Calculations on the MoGeSi (001) surface in #63 (9.3 Å film) with PBE yield an electronic DOS in a window of about ±0.2 eV centered on the Fermi energy of 0.616 states/eV per atom.
With PBEsol, we obtain for ordered NbPSe₀.₂₅S₀.₇₅ in #5 a D_calc of 5.757 g cm⁻³, an avg. NN distance rNN of 2.461 Å, an a-axis lattice constant of 5.828 Å, a length of lattice vector b of 12.00 Å, a c of 5.825 Å and a conventional unit cell angle β of 108.3 deg.
With HSE06, we obtain for a sheet of BiSb3Se6 a calculated widest band gap in the vicinity of the Fermi level of 1.081 eV and a calculated HOMO-LUMO gap of 1.081 eV.
With vdW-DF-C09, we obtain for the CdPt₃ (111) surface in #221 (6.9 Å film) an electronic DOS in a window of about ±0.2 eV centered on the Fermi energy of 0.984 states/eV per atom.
With PBE, we obtain for a neutral Si vacancy (4-fold site) in Si2CGe in P3m1 (36-atom cell, from the pure elements) (remark: doubtful) a formation energy of -1.3 eV.
With PBEsol, we obtain for a sheet of TaMoTe2Se2 (remark: doubtful) an electronic DOS in a window of about ±0.4 eV centered on the Fermi energy of 0.546 states/eV per atom.
Calculations on a neutral Ni monovacancy (site 2 of 2) in Ni₃CoSi₈ in #65 (24-atom cell) with r²SCAN yield an electronic DOS in a window of about ±0.4 eV centered on the Fermi energy of 0.225 states/eV per atom.
Calculations on AlCuCo in #216 with PBE yield an electronic DOS in a window of about ±0.2 eV centered on the Fermi energy of 0.964 states/eV per atom, an average Fermi velocity of 2.724 10⁵ m/s, a spin polarisation near the Fermi level of -38.39 % and a largest local magnetic moment (spin contribution) of 0.654 Bohr magnetons.
With SevenNet-l3i5 (machine-learned potential), we obtain for ZrSiN2F2 in Fdd2 (remark: without LO-TO splitting) an ω_max(Γ) of 1026 cm-1.
With SevenNet-0 (machine-learned potential), we obtain for Fe replacing Pt in Pt₂Si₃ in #194 (1 in 12) a substitutional energy of 0.1 eV.
With rev-vdW-DF2, we obtain for a sheet of orthorhombic SiP in Cmc21 (2 layers) an electron affinity of 4.2 eV.
With PBEsol, we obtain for Ge replacing Ga (next to 1 Ga, 1 S and 2 Te) in a sheet of ordered GaTe₀.₅Se₀.₂₅S₀.₂₅ (6.25% Ge) a thickness between the outermost atoms of 5.204 Å, a doped-site bond distance d_avg, averaged over the 4 nearest neighbours of 2.542 Å and a change in the in-plane area per atom of 0.918 %.
With PBE, we obtain for the (100) surface of SrPdZnSi2 in I-4m2 (4.3 Å film) a surface energy γ of 0.9 J/m^2.
Calculations on Ag₄Pt₃Ir in #187 with PET-OMat-S (machine-learned potential) yield a bulk modulus B0 of 168 GPa.
Calculations on a neutral Se vacancy in Al2SeS in P-6m2 (32-atom cell, from the pure elements) with r2SCAN+D3(BJ) (remark: doubtful: it includes the strain energy of another functional's geometry) yield a formation energy of 3.4 eV.
Calculations on the Sn₂AuCu₂Ag (100) surface in #107 (8.2 Å film) with PET-OMAD-S (machine-learned potential) yield a surface energy γ of 0.9 J/m^2.
With PBE, we obtain for bcc V an a-axis lattice constant of 2.998 Å, a D_calc of 6.277 g cm⁻³, an avg. NN distance rNN of 2.597 Å and a minimum interatomic distance of 2.597 Å. Experiment gives it a = 3.028 Å (bcc, calcium-reduced metal) and a density of 6.11 g/cm³ (bcc).
Calculations on a neutral Pd-on-S antisite in Pd₄S in #114 (40-atom cell, Pd-rich) with r2SCAN+rVV10 (remark: doubtful: it includes the strain energy of another functional's geometry) yield a formation energy of 2.2 eV.
Calculations on the (11-20) surface of In3P2As in P3m1 (4.3 Å film) with HSE06@PBE yield an E_vac − E_VBM of 5.7 eV.
With LDA, we obtain for the E-phase NiTiSi (001) surface (3.5 Å film) an electronic DOS in a window of about ±0.2 eV centered on the Fermi energy of 1.171 states/eV per atom.
Calculations on Mn replacing Sn (site 3 of 4) in ordered Sn₀.₅Ge₀.₅ in #156 (1 in 16) with HSE03 (remark: doubtful: the moment doesn't fit the electron count, so bands are partly filled on this k-mesh) yield a calculated HOMO-LUMO gap of 0.000 eV, a total spin moment per cell of 3.5 Bohr magnetons and a largest local magnetic moment (spin contribution) of 4.160 Bohr magnetons.
With LDA, we obtain for the Co₂C (100) surface in #58 (6.5 Å film) a work function φ of 5.0 eV.
Calculations on ordered Sb₂Se₁.₅Te₁.₅ in #6 with PET-OMat-S+D3(BJ) (machine-learned potential) yield a bulk modulus B0 of 27 GPa.
Calculations on the L12 MnPt₃ (111) surface (9.1 Å film) with PBE (remark: doubtful) yield an electronic DOS in a window of about ±0.2 eV centered on the Fermi energy of 0.987 states/eV per atom.
Calculations on a freestanding sheet of GeSSe in #156 (1 layer) with PBE+D3(BJ) (remark: doubtful) yield an E_vac − E_VBM of 5.6 eV.
Calculations on the zinc-blende SnC (110) surface (5.3 Å film, hydrogen-capped) with HSE06@PBE yield an E_vac − E_VBM of 5.2 eV.
Calculations on GaFeLuO₄ in #160 with PBE yield an a-axis lattice constant of 3.422 Å and a c of 25.56 Å.
Calculations on the CuPt-type GaAs₀.₅Sb₀.₅ (11-20) surface (8.3 Å film) with PBEsol yield an E_vac − E_VBM of 4.7 eV.
With PBE, we obtain for Al₃YF₁₂ in #229 an E_f of -3.7 eV per atom.
Calculations on the ordered NbAs₀.₅P₀.₅ (100) surface in #25 (11.8 Å film) with PBEsol yield a surface energy γ of 2.6 J/m^2.
With PBE, we obtain for the WSiGe (010) surface in #65 (8.0 Å film) an electronic DOS in a window of about ±0.2 eV centered on the Fermi energy of 0.454 states/eV per atom.
Calculations on Se replacing P in Ru₂LaP₂ in #139 (1 in 10) with r²SCAN yield an electronic DOS in a window of about ±0.4 eV centered on the Fermi energy of 0.480 states/eV per atom.